Computed values

| compound | space group | case | theory | remark | specific surface energy [J/m^2] | experiment |
|---|---|---|---|---|---|---|
| L12 Tl<sub>3</sub>Y | - | (111) surface plane, 10.8 Å film | r2SCAN | - | 0.57 | - |
| thallium nitrite (TlNO<sub>2</sub>) | P3<sub>1</sub>21 | (10-10) surface plane, 11.1 Å film | PBEsol | - | 0.10 | - |
| Zn<sub>2</sub>Ag<sub>5</sub>Ba | Immm | (010) surface plane, 11.4 Å film | PBEsol | - | 0.87 | - |
| Th<sub>2</sub>Ge | I4/mcm | (101) surface plane, 9.3 Å film | SevenNet-0 (machine-learned potential) | - | 0.96 | - |
| SnPdAg<sub>2</sub> | P-6m2 | (11-20) surface plane, 7.5 Å film | r2SCAN | - | 0.63 | - |
| Zn<sub>4</sub>Ni<sub>5</sub>Ir | P4/mmm | (101) surface plane, 5.2 Å film | PBEsol | doubtful: the cells may differ in a second way, such as a distortion that only some of them made, so their differences needn't come from the stated change | 2.17 | - |
| NiIr<sub>2</sub>Sc<sub>3</sub> | P4/mmm | (101) surface plane, 12.0 Å film | WC | doubtful: it includes the strain energy of another functional's geometry | 2.20 | - |
| Cs<sub>2</sub>Po<sub>5</sub> | C2/m | (001) surface plane, 10.6 Å film | PBEsol | - | 0.19 | - |
| ScTeSe | Cmcm | (010) surface plane, 21.7 Å film | HSE06 | doubtful: it includes the strain energy of another functional's geometry | 0.60 | - |
| Ag7Cu | P4/mmm | (110) surface, 10.1 Å film | PBEsol | - | 1.14 | - |
| Hf<sub>4</sub>C<sub>3</sub>N | P4/mmm | (110) surface plane, 4.6 Å film | rev-vdW-DF2 | doubtful: it includes the strain energy of another functional's geometry | 2.31 | - |
| NbRuNiAl | F-43m | (110) surface, 6.4 Å film | r2SCAN | - | 2.01 | - |
| HgSn<sub>2</sub>S<sub>3</sub> | I4/mmm | (100) surface plane, 3.9 Å film | PET-OMat-S (machine-learned potential) | - | 0.13 | - |
| Ir8Cu | I4/mmm | (100) surface, 8.1 Å film | r²SCAN+SOC | doubtful: it includes the strain energy of another functional's geometry | 3.01 | - |
| ordered In<sub>0.5</sub>Al<sub>0.5</sub>Se | I4/mcm | (100) surface plane, 4.1 Å film | HSE06 | doubtful: it includes the strain energy of another functional's geometry | 0.22 | - |
| V<sub>3</sub>Ti<sub>2</sub>Si<sub>4</sub> | P2<sub>1</sub>/c | (010) surface plane, 6.4 Å film | HSE06 | doubtful: it includes the strain energy of another functional's geometry | 2.74 | - |
| AlMnCrTi | F-43m | (110) surface plane, 6.3 Å film | PBEsol | doubtful | 2.43 | - |
| SnCa<sub>2</sub>Te<sub>3</sub> | P-3m1 | (11-20) surface plane, 8.9 Å film | HISS | doubtful: it includes the strain energy of another functional's geometry | 0.46 | - |
| wurtzite CdO | P63mc | (11-20) surface, 14.5 Å film | BLYP | doubtful: it includes the strain energy of another functional's geometry | 0.70 | CdO (Fm-3m): mean surface energy = 0.5 J/m² (rough surface enthalpy from heat of dissolution of powder, heat of solution calorimetry) |
| Ni<sub>2</sub>MnSc<sub>3</sub> | P4/mmm | (110) surface plane, 8.8 Å film | MACE-MPA-0 (machine-learned potential) | - | 1.10 | - |
| CrAg<sub>2</sub>O<sub>2</sub> | P-3m1 | (10-10) surface plane, 5.0 Å film | r²SCAN+SOC | - | 1.21 | - |
| Bi<sub>5</sub>Sn<sub>2</sub>Sr<sub>4</sub> | P2/m | (001) surface plane, 9.9 Å film | MACE-MPA-0 (machine-learned potential) | - | 0.38 | - |
| AlLa<sub>3</sub>Mg | Cmcm | (001) surface plane, 5.4 Å film | HSE12 | doubtful: it includes the strain energy of another functional's geometry | 0.82 | - |
| Nb3IrPt2 | P4/mmm | (101) surface, 8.2 Å film | HSE06 | doubtful: it includes the strain energy of another functional's geometry | 2.90 | - |